Simulation summary

When Ca₂Cu₃Zn₁₄ in R3̄m is calculated with DFT (r2SCAN), the B0 is 89 GPa.
When a (101̄0)-oriented ScW₄C₅ surface in P6₃/mmc is calculated with DFT (r2SCAN), the workfunction is 4.60 eV.
We ran AMSET without the carriers' screening of phonons (r2SCAN's bands fitted to HSE06's, with spin-orbit coupling) on half-Heusler titanium cobalt antimonide and found that its AMSET-calculated hole mobility μh at 900 K is 10 cm² V⁻¹ s⁻¹, its (S²σ)_max for hole doping (AMSET, T = 900 K) is 64.3 μW/(cm K²), its p-type Seebeck coefficient S (10¹⁹ cm⁻³, 900 K, AMSET) is 605 μV/K, its maximum p-type thermoelectric figure of merit at 900 K (assumed κL) is 2.13, its AMSET hole mobility along the second-best axis at 900 K is 10 cm² V⁻¹ s⁻¹ and its polar optical phonon scattering rate of holes in the pure crystal at 900 K is 121.8 per ps.
We ran DFT (r2SCAN) on a (110)-oriented TiNiP surface in Pnma (NM calculation) and found that its specific surface energy is 1.99 J/m^2.
We ran DFT (r2SCAN) on Pr₂BC₂ in I4/mmm (remark: 4f moments left out) and found that its magnetization M is 0.00 μB/atom.
We ran r2SCAN+rVV10 on a (111)-oriented (ClO₂)PF₆ surface in C2/c (remark: perhaps lowered by a distortion) and found that its specific surface energy is 0.30 J/m^2.
When Rb₂ThSe₃ in C2/m is calculated with r2SCAN+rVV10, the V/N is 34.3 A^3/atom.
When BaNb₂O₆ (barium metaniobate) in R3m is calculated with r2SCAN+rVV10, the D_calc is 5.41 g/cc, the decomposition energy ΔEd (compound minus competing phases) is 86 meV atom⁻¹ and the cohesion energy is 6.71 eV atom⁻¹. In experiments on BaNb2O6 (orthorhombic), the density is 5.44 g/cm³ (298 K).